| Compound | Space group | Case | Theory | Calculated Eg^dir [eV] | lab value |
|---|---|---|---|---|---|
| RbCaF3 (rubidium calcium fluoride) | P4/mbm | (1 0 1) slab, slab thickness = 14.5 Å | HSE06 | 7.376 | bulk RbCaF3 (Pm-3m): band gap 10.9 eV |